Sr3AlSbO7 (I4mm) by r²SCAN (remark: signs depend on the cell's orientation) -> piezoelectric constant e15 -0.40 C/m2, piezoelectric constant e31 -0.04 C/m2, piezoelectric constant e33 -1.90 C/m2
CaY2Si2S8 (Cc) by r²SCAN -> mean force-constant self-term for Ca 56 N/m, mean force-constant self-term for Y 108 N/m, mean force-constant self-term for Si 330 N/m, mean force-constant self-term for S 146 N/m
Ta2RuPtSn2 intermetallic (I-42d), at 600 kelvin by r²SCAN -> κL along a 6.1 W m-1 K-1, κL,b 6.1 W m-1 K-1, κph ∥ c 5.7 W m-1 K-1
YInO3 (P63cm), electrons by HSE06 + SOC -> thermopower S with 1e+18 carriers/cm³ at 300 K -375 μV K⁻¹, thermopower S with 1e+19 carriers/cm³ at 300 K -187 μV K⁻¹, thermopower S with 1e+20 carriers/cm³ at 300 K -59 μV K⁻¹
Nd3CuSiS7 (P6_3) by r²SCAN -> elastic stiffness constant C11 126 GPa, elastic stiffness constant C12 42.0 GPa, elastic stiffness constant C13 50.3 GPa, elastic stiffness constant C33 109 GPa, elastic stiffness constant C44 37.7 GPa
SrLa2F8 (strontium lanthanum fluoride) (Cm) by r²SCAN -> static dielectric constant ε0 10.1
LaY3S6 (P21/m), holes by HSE06 + SOC -> thermopower S with 1e+18 carriers/cm³ at 300 K 464 μV K⁻¹, thermopower S with 1e+19 carriers/cm³ at 300 K 270 μV K⁻¹, thermopower S with 1e+20 carriers/cm³ at 300 K 102 μV K⁻¹, thermopower S with 1e+21 carriers/cm³ at 300 K 4 μV K⁻¹
AgCu2VSe4 (silver copper vanadium selenide) (P-42m), electron carriers by r²SCAN + SOC (remark: The undoped crystal's own electrons and holes change the coefficient by 10 μV/K or more up to 10¹⁸ per cm³ at 600 K and up to 10¹⁹ at 900 K, and the second set's often at heavier doping and lower temperature too. Those values, of which some even have their sign reversed, hang on the gap, and on giving electrons and holes the same relaxation time. r2SCAN usually makes a gap too narrow. HSE06 gives these bands a gap of 1.59 eV) -> (PF/τ)_max (300 K) 12 ×10¹⁰ W/(m K² s), (PF/τ)_max (600 K) 23 ×10¹⁰ W/(m K² s), (PF/τ)_max (900 K) 28 ×10¹⁰ W/(m K² s)
PdBr2 (palladous bromide) (C2/c), at 300 kelvin by r²SCAN+rVV10 -> wavenumber below which vibrational modes carry 50% of the heat current 69 cm⁻¹, wavenumber below which vibrational modes carry 90% of the heat current 111 cm⁻¹
FeAsS (P21/c), at 300 K by r²SCAN -> median mean free path of heat carriers 89 nm, median speed of heat-carrying phonons 4.0 km s⁻¹, median lifetime of heat-carrying phonons 21 ps
AlH2P3O10·2H2O (P2/c) by r²SCAN+rVV10 -> dν/dP of the highest-wavenumber mode -21.4 cm-1/GPa, mode Grüneisen parameter of the highest-frequency phonon -0.20, volumetric elastic modulus 34 GPa
ErSF (P4/nmm) by r²SCAN -> specific heat at constant volume at 298 K 0.307 J g⁻¹ K⁻¹
Ag2In2SiS6 (Cc) by r²SCAN (remark: signs depend on the cell's orientation) -> electro-optic coefficient r51 -0.71 pm/V, electro-optic coefficient r33 0.08 pm/V, electro-optic coefficient r62 -0.03 pm/V, electro-optic coefficient r21 -0.03 pm/V
TbH2Br (R-3m) by r²SCAN+rVV10 (remark: without LO-TO splitting) -> top zone-centre optical mode 1264 cm⁻¹
BaAlSiH (P3m1) by r²SCAN (remark: signs depend on the cell's orientation) -> NLO coefficient d33 328 pm/V, NLO coefficient d31 63.8 pm/V, NLO coefficient d22 11.5 pm/V
beta-carborundum, at 300 kelvin by r²SCAN -> lattice thermal conductivity 490 W m-1 K-1, lattice thermal conductivity κl in the absence of isotopic disorder 570 W m-1 K-1, κL at 100 nm grain size 120 W m-1 K-1, lattice thermal diffusivity αL 230 mm²/s, constant-volume heat capacity 2.14 MJ/(m³ K), heat-capacity-weighted mean anharmonic linewidth relative to frequency (%) 0.13; vs observed: thermal conductivity = 4.9 W/(cm K) (β)
CsAs3O8 (C2/c) by r²SCAN -> phonon cut-off frequency ν_max 895 cm⁻¹, zone-center wavenumber νLO of the highest longitudinal mode 895 cm⁻¹, mean phonon frequency 416 cm⁻¹, Debye temperature from the first moment of the phonon density of states 798 K, largest phonon DOS gap 29 cm⁻¹, ZPVE 77.4 meV atom⁻¹
Cd2SeS (P3m1), at 300 kelvin by r²SCAN+rVV10 -> lattice thermal conductivity 6.4 W m-1 K-1, lattice thermal conductivity κl in the absence of isotopic disorder 6.5 W m-1 K-1, κL at 100 nm grain size 3.3 W m-1 K-1, lattice thermal diffusivity αL 4.3 mm²/s, constant-volume heat capacity 1.47 MJ/(m³ K), heat-capacity-weighted mean anharmonic linewidth relative to frequency (%) 1.9
BaAsS2 (P2_1/c) by r²SCAN + SOC -> conductivity-to-relaxation-time ratio (undoped, most conductive direction, 900 K) 0.0018 ×10¹⁸ per Ω m s, undoped conductivity-to-relaxation-time ratio in the second most conductive principal direction at 900 K 0.00086 ×10¹⁸ per Ω m s, smallest eigenvalue of the σ/τ tensor at zero doping and 900 K 0.00032 ×10¹⁸ per Ω m s
Nb4GaSnC2 (niobium gallium tin carbide) (P-6m2) by PBEsol + SOC -> ħΩ_p 4.7 eV, RMS Fermi speed 0.52 ×10⁶ m/s, sum of the spin-up and spin-down DOS at the Fermi energy 0.46 per eV per atom, λe-ph 0.48, transport EPC parameter 0.50, phonon energy ħω where cumulative λtr(ω) reaches λtr/2 22 meV
MgHg2S3 (magnesium mercury sulfide) (Cmc2_1), holes in the valence band by r²SCAN + SOC (remark: The undoped crystal's own electrons and holes change the coefficient by 10 μV/K or more up to 10¹⁸ per cm³ at 900 K, and the second set's often at heavier doping and lower temperature too. Those values hang on the gap, and on giving electrons and holes the same relaxation time. r2SCAN usually makes a gap too narrow. HSE06 gives these bands a gap of 1.74 eV) -> thermopower S with 1e+18 carriers/cm³ at 300 K 566 μV K⁻¹, thermopower S with 1e+19 carriers/cm³ at 300 K 371 μV K⁻¹, thermopower S with 1e+20 carriers/cm³ at 300 K 195 μV K⁻¹, thermopower S with 1e+21 carriers/cm³ at 300 K 73 μV K⁻¹
Cs2NaMnF6 (cesium sodium manganese fluoride) (C2/m) by r²SCAN+U -> rms displacement u_rms of Mn along [100] at T = 298 K 0.098 Å, square root of the b-axis mean-square displacement of Mn at 298 K 0.097 Å, rms vibrational amplitude of manganese in the c direction at 298 K 0.095 Å, rms displacement u_rms of F along [100] at T = 298 K 0.133 Å, square root of the b-axis mean-square displacement of F at 298 K 0.135 Å, rms vibrational amplitude of fluorine in the c direction at 298 K 0.136 Å
orthorhombic gadolinium indate, at 300 kelvin by r²SCAN -> wavenumber below which vibrational modes carry 50% of the heat current 60 cm⁻¹, wavenumber below which vibrational modes carry 90% of the heat current 409 cm⁻¹
K5La4Si4O16F (I-4) by r²SCAN -> rms vibrational amplitude of oxygen in the c direction at 298 K 0.098 Å, √⟨u_⊥c²⟩ of O at 298 K 0.096 Å, rms vibrational amplitude of fluorine in the c direction at 298 K 0.110 Å, √⟨u_⊥c²⟩ of F at 298 K 0.119 Å
Zn3BeS4 (zinc beryllium sulfide) (I-42m), electron carriers by HSE06 + SOC -> thermopower S with 1e+18 carriers/cm³ at 900 K -491 μV K⁻¹, thermopower S with 1e+19 carriers/cm³ at 900 K -301 μV K⁻¹, thermopower S with 1e+20 carriers/cm³ at 900 K -165 μV K⁻¹
SrPt4As6 (C2/c), holes by HSE06 + SOC -> thermopower S with 1e+18 carriers/cm³ at 300 K 477 μV K⁻¹, thermopower S with 1e+19 carriers/cm³ at 300 K 287 μV K⁻¹, thermopower S with 1e+20 carriers/cm³ at 300 K 143 μV K⁻¹, thermopower S with 1e+21 carriers/cm³ at 300 K 33 μV K⁻¹
Ba2IrF8 (C2/m) by r²SCAN (remark: has imaginary modes) -> largest imaginary phonon frequency -646 cm⁻¹, phonon cut-off frequency ν_max 644 cm⁻¹, zone-center wavenumber νLO of the highest longitudinal mode 643 cm⁻¹
Ag3VSe2S2 (Cmm2) by r²SCAN + SOC (remark: The undoped crystal's own electrons and holes change the coefficient by 10 μV/K or more up to 10¹⁸ per cm³ at 600 K and up to 10¹⁹ at 900 K, and the second set's often at heavier doping and lower temperature too. Those values hang on the gap, and on giving electrons and holes the same relaxation time. r2SCAN usually makes a gap too narrow. HSE06 gives these bands a gap of 1.57 eV) -> thermopower S (undoped, a direction, 600 K) 562 μV K⁻¹, thermopower S (undoped, a direction, 900 K) 412 μV K⁻¹, Sb (undoped, 600 K) 574 μV K⁻¹, Sb (undoped, 900 K) 424 μV K⁻¹, thermopower S (undoped, c direction, 600 K) 562 μV K⁻¹, thermopower S (undoped, c direction, 900 K) 416 μV K⁻¹
LaCoIn5 intermetallic (P4/mmm) by r²SCAN -> compressive thermal stress along a per unit temperature rise in a fixed cell at 300 K 3.3 MPa/K, b-axis thermal pressure coefficient at 300 K 3.3 MPa/K, thermal pressure coefficient along the c axis at 300 K 3.3 MPa/K
ZrTe5 (zirconium pentatelluride) (Cm) by r²SCAN and r²SCAN+rVV10 -> n for E ∥ (θ = 1° from z, φ = 180° from x) 2.783, nb 5.279, n for E ∥ (θ = 89° from z, φ = 0° from x) 5.394
CdGa4Sb4Se (R3m), electrons by HSE06 + SOC -> thermopower S with 1e+18 carriers/cm³ at 300 K -139 μV K⁻¹, thermopower S with 1e+19 carriers/cm³ at 300 K -62 μV K⁻¹, thermopower S with 1e+20 carriers/cm³ at 300 K -70 μV K⁻¹
GaAl4P5 (gallium aluminum phosphide) (Imm2), holes in the valence band by HSE06 + SOC -> thermopower S with 1e+18 carriers/cm³ at 300 K 572 μV K⁻¹, thermopower S with 1e+19 carriers/cm³ at 300 K 375 μV K⁻¹, thermopower S with 1e+20 carriers/cm³ at 300 K 191 μV K⁻¹, thermopower S with 1e+21 carriers/cm³ at 300 K 55 μV K⁻¹